Crystal, System, Method, Remark, Result
silicon, "N(Si)–B(Si) complex, charge -1, spin 1/2, about C3v symmetry, nucleus: Si with 4 Si at 2.36 to 2.39 Å, 8.16 Å from the atom with the most spin, mean of 6 alike", DFT-HSE06, sensitive to the k-mesh, N↑ − N↓ in the atom's Voronoi cell 0.002 electrons; s contribution to the site's PAW-sphere spin magnetisation 0.001 electrons
4H-silicon carbide, "O(i)–C(i) complex, 4H polytype, charge +1, spin 1/2, about Cs symmetry, nucleus: Si with 4 C at 1.85 to 1.89 Å, 2.46 Å from the atom with the most spin, mean of 2 alike", DD-PBE0 on HSE06 geometries, -, N↑ − N↓ in the atom's Voronoi cell 0.032 electrons
β-silicon nitride, "H(i)–V(N) complex, charge -3, spin 1/2, on the N site with 3 Si at a mean 1.74 Å, about Cs symmetry, nucleus: Si with 4 N at 1.69 to 1.77 Å, 3.41 Å from the atom with the most spin", PBEsol on HSE06 geometries, -, N↑ − N↓ in the atom's Voronoi cell 0.015 electrons